First-principles data

dissociation of adsorbed Ni(CH₂CHCH₂)₂ into adsorbed Ni(CH₂CHCH₂)(CH₂CCH₂) and an adsorbed H atom on Ni-terminated δ-Ni₂Si(100) (axes b < a < c) / harmonic transition-state theory on r²SCAN+rVV10//rev-vdW-DF2 (remark: the same calculation in rev-vdW-DF2 missed its lab check on barriers) / log10 of the forward rate constant in s⁻¹ at 200 °C: 3.9 / log10 of the forward rate constant in s⁻¹ at 300 °C: 5.5 / log10 of the forward rate constant in s⁻¹ at 400 °C: 6.6
surface-hydroxylated (0001) α-Al₂O₃ (areal density of bridging OH = 15.3 nm⁻²), surface O atom (bonded to 2 Al, and to Al of the adsorbate; 0.1 Å below the adsorbate-free surface's top heavy atom; one of 2 alike) beside the adsorbed product of the step O-H* + O-AlMe2* → (O)2AlMe* + CH4 (earlier: AlMe3 monomer binds at O-H and loses Me as CH4), coverage 0.73 per nm² / r²SCAN on r²SCAN+rVV10 geometries (remark: the product may have lower forms) / ground-state Bader charge of O: -1.65 e / Bader charge of O with the core hole (hole charge included): -0.93 e / full span of initial-state O 1s XPS shifts within the set of like atoms (highest − lowest): 0.17 eV
amorphous In-Ga-Zn-O (In:Ga:Zn = 2:3:1), Ga atom (bonded to 6 O; 2.51 Å from the defect) at interstitial H (charge +1; as a hydroxyl; nearest metals Ga at 2.4 Å, Ga at 2.5 Å, In at 2.7 Å, Ga at 2.9 Å and Ga at 3.0 Å) / HSE06 on r²SCAN geometries (remark: such values missed their lab check; a learned potential made the glass) / C_Q (e²qQ/h) of ⁷¹Ga: -6.3 MHz
4H-silicon carbide, oxygen–vacancy complex (Oᵢ–V_Si), on the hexagonal site of Si, net spin 0 μB at charge 0 and 1 μB at charge -1 / r2SCAN meta-GGA (remark: the same atoms are lower as another defect; the spin is unsure; may be a broken-symmetry spin state; such values missed their lab check) / energy released on relaxing charge state 0 from the equilibrium geometry of charge state -1 to its own: 0.47 eV / Huang–Rhys factor on the q = 0 potential energy surface, starting from the q = -1 structure: 9.6 / ħΩ (charge 0, 0/-1 configuration coordinate): 43 meV / energy released on relaxing charge state -1 from the equilibrium geometry of charge state 0 to its own: 0.28 eV / Huang–Rhys factor on the q = -1 potential energy surface, starting from the q = 0 structure: 6.4 / ħΩ (charge -1, 0/-1 configuration coordinate): 33 meV
a-HfO₂/1L-MoS₂ heterostructure, O dangling bond (backed by two Hf) (charge 0; spin moment 1 μB; 1.2 Å into the amorphous HfO2 from the interface; nearest its centre are O at 0.0 Å, Hf at 2.1 Å and Hf at 2.2 Å) in a stack / PBEsol on HSE06+D3(BJ) geometries (remark: atoms' shifts narrowly missed their lab check; one small model of the interface) / initial-state shift in the 1s binding energy of one oxygen atom caused by the defect centered 0.0 Å away: 0.00 eV / initial-state shift in the 4f binding energy of one hafnium atom caused by the defect centered 2.1 Å away: -0.17 eV / initial-state shift in the 4f binding energy of one hafnium atom caused by the defect centered 2.2 Å away: -0.11 eV / initial-state shift in the 1s binding energy of one oxygen atom caused by the defect centered 2.5 Å away: 0.28 eV / average initial-state O 1s BE shift due to the defect for the 2 atoms in the lower-valued of 2 groups 2.7 Å from its center: -0.14 eV / change in O 1s binding energy on introducing the defect (initial-state model, single atom, higher in value of 2 kinds of site 2.7 Å from the defect centre): 0.15 eV
CaF₂(111) facet, ligand transfer F* + Hhfac → hfac* + HF, which hands hfac to a top Ca atom (originally bonded to 7 F), 1.52 nm² cell / ωB97M-V//r²SCAN+rVV10 (remark: r2SCAN+rVV10 missed its lab check on barriers; a lower path may exist; no saddle was found) / intrinsic activation energy (relative to the adsorbed reactant): 1.02 eV
Sc,P:HfO₂, orthorhombic Pbcn, 9.38% Sc + 9.38% P on cation sites, stress-free, one quasi-random Hf26Sc3P3O64 cell / HSE06 on r²SCAN+rVV10 geometries (remark: not checked against measurements) / computed band gap (counting any defect levels): 5.50 eV
gaseous CuF(dmap), name: (1-dimethylamino-2-propoxo)fluorocopper / G0W0@ωB97X-D3(BJ)//ωB97X-D3(BJ) (remark: not checked against measurements) / negative of the energy of occupied level 25 relative to vacuum, counted from the highest, degenerate levels grouped: 14.6 eV / negative of the energy of occupied level 26 relative to vacuum, counted from the highest, degenerate levels grouped: 14.6 eV / negative of the energy of occupied level 27 relative to vacuum, counted from the highest, degenerate levels grouped: 15.0 eV / negative of the energy of occupied level 28 relative to vacuum, counted from the highest, degenerate levels grouped: 15.0 eV / negative of the energy of occupied level 29 relative to vacuum, counted from the highest, degenerate levels grouped: 15.1 eV / negative of the energy of occupied level 30 relative to vacuum, counted from the highest, degenerate levels grouped: 15.3 eV
m-hafnia, vacancy–scandium complex (V_O–Sc_Hf), charge 0, spin 1/2, on the O site with 3 Hf at a mean 2.08 Å, about C1 symmetry, nucleus: Hf with 6 O at 2.03 to 2.22 Å, with the most spin / PBEsol on HSE06 geometries / net spin within the atom's Voronoi cell: 0.272 electrons
gaseous GeClI3, name: chlorotriiodogermane / binary-encounter-Bethe (BEB) theory on Hartree-Fock orbitals with an ωB97M-V threshold (remark: this method missed its lab check) / total electron-impact ionization cross section at the peak: 20.7 Å²
Y₂Si₂O₇ (amorphous), reaction Si-O + NH3 → Si-NH2 + H-O of one molecule with one Si-O bond, at one 1.67 Å bond picked as typical, with the attacked Si bonded to 4 O, and the leaving O to 2 Si at an angle of 123° to the bond, at the transition state / r²SCAN+rVV10 (remark: a learned potential made the glass; other bonds change too) / attacked-Si Bader charge: 3.18 e / AIM charge on the departing oxygen atom: -1.58 e / Bader effective charge of the N atom originating from the molecule: -1.52 e / QTAIM charge of the transferred H atom: 0.47 e
hydroxylated (0001) surface of hexagonal La₂O₃ with 10.0 OH groups per nm², Ta atom (in C8H24N4Ta; bonded to 4 N, and to 2 O of the surface) of the adsorbed product of the step O-H* + Ta(NMe2)5 → O-Ta(NMe2)4* + HNMe2, coverage 0.83 per nm² / PBEsol ΔSCF on r²SCAN+rVV10 geometries (remark: its lab check passed, but had no case like this; one of several forms of this termination; the surface is metastable, as it has a lower form; its calibration, in a metal, may not carry over; the product may have lower forms; a little less sure, as it converged slowly; less sure for a transition metal in a compound) / Ta 4f7/2 core-level binding energy (CLBE, from the surface's pre-adsorption vacuum level, aligned to one measured peak): 27.85 eV
polar orthorhombic (Pca21) Hf0.5Zr0.5O2 with La on 6.25% of the cation sites and W on 3.12% of the cation sites, stress-free, one quasi-random Zr15Hf14La2WO64 cell, uniform polarization reversal with oxygen crossing the cation planes, through Pbcm / r²SCAN+rVV10 (remark: this method missed its lab check; real films switch at far lower fields) / intrinsic E_c from the steepest slope of the path (forward): 15.6 MV/cm / intrinsic coercive field from max. dE/dP along the path, backward switching: 15.5 MV/cm
gas-phase ligand exchange Ti(N(CH3)2)2Cl2 + AlH3 → TiH(N(CH3)2)2Cl + AlH2Cl / PW6B95-D3(BJ)//ωB97X-D3(BJ) (remark: not checked against measurements) / 298 K reaction enthalpy: 30.5 kJ/mol
magnesium oxide (Fm3̄m), technetium substituting for magnesium, net spin 2 μB at charge +1 and 1 μB at charge 0 / HSE06 hybrid DFT (remark: the carrier changes its orbital on the way; from an extrapolated curve; such barriers missed their lab check, and real ones can be far lower) / classical electron-capture energy barrier from the crossing of the configuration-coordinate curves, initial charge +1: 0.33 eV / E_b,p (classical, CC diagram, q = 0 before capture): 1.74 eV
indium phosphide (F4̄3m), struck P lattice atom, bonded to 4 In, 144-atom cell at 0 K, kicked along [-0.08 -1 -0.75], 33° from pointing at a bonded neighbour, on a line that passes 0.7 Å from the P atom 4.1 Å ahead, one trajectory after a recoil of 15.7 eV / r²SCAN molecular dynamics / E_pot(t = 3.42 fs) − E_pot(perfect crystal): 0.62 eV / E_pot(t = 5.77 fs) − E_pot(perfect crystal): 1.85 eV / E_pot(t = 8.23 fs) − E_pot(perfect crystal): 3.81 eV / E_pot(t = 12.41 fs) − E_pot(perfect crystal): 6.96 eV / E_pot(t = 17.25 fs) − E_pot(perfect crystal): 6.19 eV / E_pot(t = 26.49 fs) − E_pot(perfect crystal): 4.38 eV
amorphous InGaZnO4 of low density (5.24 g/cm³), O atom (bonded to 1 In, 1 Ga and 1 Zn; to 1 In, 1 Ga and 2 Zn without the defect; 2.93 Å from the defect) at an O vacancy with one H 2.8 Å away (charge -1; as H on metal; the missing O was bonded to 2 Ga and 2 Zn; the metals nearest to the vacant site are Ga at 1.5 Å, Ga at 1.6 Å, Zn at 2.5 Å, Zn at 2.8 Å and Ga at 3.6 Å) / HSE06 on r²SCAN geometries (remark: such values missed their lab check; a learned potential made the glass; metals trap two of the electrons, and in HSE06 such forms are almost never as stable as charge +1) / oxygen-17 quadrupolar coupling C_Q: 4.54 MHz
Hf₀.₇₅Zr₀.₂₅O₂ (polar orthorhombic Pca2₁) doped with Ba on 6.25% of the cation sublattice and charge-balanced by vacancies on 3.12% of O sites, stress-free, one quasi-random Hf23Zr7Ba2O62 cell, single domain, axis 1 the long one and 3 along the polarization as counted from fluorite / DFT-LDA (remark: not checked against measurements) / piezoelectric tensor component d33: -3.6 pm/V / piezoelectric tensor component d31: -0.6 pm/V / piezoelectric tensor component d32: -4.0 pm/V / piezoelectric tensor component d15: -2.3 pm/V / piezoelectric tensor component d24: 5.8 pm/V / d33,f (clamped film, along c): -5.09 pm/V
Si₂H₆* → SiH₃SiH₂* + H* on Ir(211) precovered with 12.8 F/nm², 1.09 nm² cell / optB88-vdW//rev-vdW-DF2 (remark: the same calculation in rev-vdW-DF2 missed its lab check on clean surfaces' barriers; the layer rearranges into a higher form than its reference, and a lower one may exist; the barrier may be too low, as DFT didn't follow the whole path; an earlier saddle may be higher) / E_TS relative to the gas-phase reactant: -0.68 eV
α-cristobalite SiO2(101) with 4.9 single silanols per nm², band of the bend of OH bonded to Si (mixed with the Si-O stretch of OH bonded to Si; motion of the slab's own bonds; the lower in wavenumber of 2 such; one mode per cell) at the reacting site before the step O-SiMe3* + Sn(NMe2)4 → O-Sn(NMe2)3* + SiMe3(NMe2) (earlier: SiMe3(NMe2) binds at O-H and loses NMe2 as HNMe2), 1.6 nm² cell / r²SCAN+rVV10 (remark: such values missed their lab check in r2SCAN+rVV10) / harmonic frequency: 886 cm^-1
amorphous In-Ga-Zn-O (In:Ga:Zn = 10:1:1), In atom (bonded to 5 O; 3.84 Å from the defect) at an O vacancy holding two H (charge +2; as one H on metal and a hydroxyl; the missing O was bonded to 2 In and 1 Ga; nearest metals Ga at 1.8 Å, In at 2.0 Å, In at 2.3 Å, In at 3.2 Å and In at 3.5 Å) / r2SCAN meta-GGA (remark: not checked against measurements; a learned potential made the glass; without the cell's charged background, about 0.2 eV higher per unit of positive charge; with the core hole its sign may differ) / In 1s binding energy shift in the initial-state approximation, relative to the In mean in the pristine film: -0.07 eV / defect-induced initial-state shift in the In 1s binding energy of the same atom: 0.01 eV
amorphous Ga-Zn oxide (Ga:Zn = 5:1), O atom (bonded to 3 Ga at 1.80 to 2.12 Å), defect-free, quenched sample 7 / r2SCAN meta-GGA (remark: such values missed their lab check; a learned potential made the glass) / oxygen-17 quadrupolar coupling C_Q: 4.75 MHz / quadrupole asymmetry parameter η: 0.71
gaseous GaMe2(iPr-amd), name: (N,N'-diisopropylacetamidinato)dimethylgallium / ωB97M-V without VV10//ωB97X-D3(BJ) (remark: not checked against measurements) / mean static electronic polarisability: 25.1 Å3
W-doped 180° (100) domain wall (W on the Hf site) in the polar orthorhombic Pca2_1 phase of HfO₂, with the tetragonal pattern reversed and the polar layers in register, charge +2, defect at (0, 0, 0) of the non-polar parent's cell, one defect per 51 Å² of wall, wall moving with oxygen crossing the cation plane / r²SCAN+rVV10 (remark: not checked against measurements) / pristine-wall migration barrier for the same area of wall: 0.097 eV